DFT results

| formula | symmetry | method | result |
|---|---|---|---|
| SrO2 | Immm | optB88-vdW | frequency of the lowest Γ-point optical mode (negative values denote imaginary frequencies) 189.5 1/cm |
| ScPt2Al | P63/mmc | r²SCAN | electronic density of states near the Fermi level (within about 0.2 eV) 0.591 states/eV per atom |